AlHf$_4$P in #124, Y incorporated on the Hf sublattice ($\mathrm{Y_{Hf}}$), 1 in 16 by r2SCAN+rVV10 (remark: doubtful: it includes the strain energy of another functional's geometry) -> substitution energy 0.9 eV
beta-InSe, Ir incorporated on the In sublattice ($\mathrm{Ir_{In}}$), 1 in 16 by LDA (remark: doubtful: it includes the strain energy of another functional's geometry) -> substitution energy 2.6 eV
SnTi$_3$ in #221, Bi incorporated on the Sn sublattice ($\mathrm{Bi_{Sn}}$), 1 in 8 by vdW-DF2 -> substitution energy 0.8 eV
Au$_2$CaSr$_2$ in #127, Cd incorporated on the Ca sublattice ($\mathrm{Cd_{Ca}}$), 1 in 6 by LDA (remark: doubtful: it includes the strain energy of another functional's geometry) -> substitution energy 0.1 eV
Sc7AlN8 in P2/m, O substituting for N (site 3 of 4), 1 in 16 by r2SCAN+rVV10 -> substitution energy -3.1 eV
GaPt$_5$Mg in #123, Al incorporated on the Ga sublattice ($\mathrm{Al_{Ga}}$), 1 in 4 by PBEsol -> substitution energy -0.7 eV
auricupride (Cu$_3$Au), Ge incorporated on the Au sublattice ($\mathrm{Ge_{Au}}$), 1 in 8 by HSE06 (remark: doubtful: it includes the strain energy of another functional's geometry) -> substitution energy 0.4 eV
AgPdSrSi$_2$ in #119, Zr incorporated on the Sr sublattice ($\mathrm{Zr_{Sr}}$), 1 in 5 by HSE06 -> substitution energy 0.0 eV
BaB2GeO6 in R-3, N substituting for O, 1 in 24 by PBEsol -> substitution energy 4.9 eV
fergusonite NbLaO$_4$ in #15, Ag incorporated on the Nb sublattice ($\mathrm{Ag_{Nb}}$), 1 in 4 by r2SCAN -> substitution energy 13.5 eV
ordered Mg$_{0.5}$Cd$_{0.5}$Se$_{0.25}$Te$_{0.75}$ in #160, In incorporated on the Cd sublattice ($\mathrm{In_{Cd}}$) (next to 4 Te), 1 in 8 by r2SCAN+rVV10 (remark: doubtful: it includes the strain energy of another functional's geometry) -> substitution energy 1.0 eV
ordered WS$_{0.25}$Te$_{1.75}$ in #156, As incorporated on the Te sublattice ($\mathrm{As_{Te}}$) (site 1 of 7), 1 in 28 by SevenNet-l3i5 (machine-learned potential) (remark: doubtful: it includes the strain energy of another functional's geometry) -> substitution energy 0.0 eV
RuPt2Al4 in R-3m, Co substituting for Pt, 1 in 8 by HSE06 (remark: doubtful) -> substitution energy 2.7 eV
TlCsTe in #156, Zn incorporated on the Tl sublattice ($\mathrm{Zn_{Tl}}$), 1 in 9 by PBEsol (remark: doubtful) -> substitution energy 0.6 eV
PtSr$_2$H$_4$ in #139, Co incorporated on the Pt sublattice ($\mathrm{Co_{Pt}}$), 1 in 5 by HSE06 (remark: doubtful: it includes the strain energy of another functional's geometry) -> substitution energy 2.1 eV
Bi2Ti4O11 in P-1, Se substituting for O (site 5 of 6), 1 in 22 by PBEsol -> substitution energy 5.1 eV